Computed values

Formula; Space group; Theory; Energy of adsorption of NH2 (r²SCAN meta-GGA) [eV]
CrSe6Ta3(0001); #182; r2SCAN; -0.68